Simulation summary

Within DFT-r2SCAN, RbGa7 (R-3m) is found to have a formation energy of -0.15 eV/atom.
Measurements on Ca2SiO4 (β (larnite), P21/c) find a formation enthalpy of -2255 kJ/mol (298.15 K). Within DFT-r2SCAN, K2NiF4-type Ca2SiO4 is found to have a formation energy of -3.17 eV/atom.
Within r2SCANh, Ca7CdGe16O40 (Cm) is found to have a formation energy of -2.22 eV/atom.
Within DFT-HSE06, Cs24Cr7MoO28 (P1) is found to have a formation energy of -1.69 eV/atom.
Within HSE06+D3, LaGaSe2 (Pmc21) is found to have a formation energy of -1.65 eV/atom.
Within r2SCAN+rVV10, TiZn4 (Imma) is found to have a formation energy of -0.17 eV/atom.
Within DFT-r2SCAN, Ca47MnSn16O16 (I4/mmm) is found to have a formation energy of -1.78 eV/atom.
Within DFT-r2SCAN, Zn24Ga24PO24N23 (Cm) is found to have a formation energy of -1.06 eV/atom.
Within DFT-r2SCAN, FeNiAs4 (P2/m) is found to have a formation energy of -0.22 eV/atom.
HfSnO3 (R-3) was studied in r2SCAN+rVV10, where its formation energy equals -2.75 eV/atom.
As measured, Ag2S (α, orthorhombic, P21/c) has a formation enthalpy of -32.6 kJ/mol (298 K). Within DFT-HSE06, Ag2S (Cmcm) is found to have a formation energy of -0.15 eV/atom.
Experimentally, In2S3 (I41/amd) has a formation enthalpy of -355.8 kJ/mol, or -0.7375 eV/atom (298 K). In2S3 (I41/amd) (treated as non-magnetic) was studied in r2SCAN+rVV10, where its formation energy equals -0.78 eV/atom.
Within HSEsol, Mg15Cd8ZnTe8Se16 (P1) is found to have a formation energy of -1.05 eV/atom.
Mg3V2O8 (Cmce) was studied in DFT-r2SCAN, where its formation energy equals -2.86 eV/atom.
LaPd4P2 (P42/mnm) was studied in DFT-r2SCAN, where its formation energy equals -0.89 eV/atom.
ZrGa2Al2C4 (P-3m1) was studied in DFT-r2SCAN, where its formation energy equals -0.12 eV/atom.